compound  symmetry  case  method  DOS near E_F (about ±0.4 eV) [states/eV per atom]
Mg3Cu8In  Cm  neutral Cu vacancy (site 6 of 6), 36-atom cell  r²SCAN  0.371